Computed values

We ran LAK on r2SCAN geometries on an O atom (bonded to 1 In and 3 Ga; 3.21 Å from the defect) at an O vacancy holding one H (charge +1; as H on metal; the missing O was bonded to 2 Ga and 1 Zn; nearest metals Ga at 1.8 Å, Zn at 2.0 Å, Ga at 2.8 Å, Zn at 3.2 Å and In at 3.3 Å) in InGaZnO4 in the amorphous phase (remark: such values missed their lab check; a learned potential made the glass) and found that its ¹⁷O C_Q is -3.44 MHz.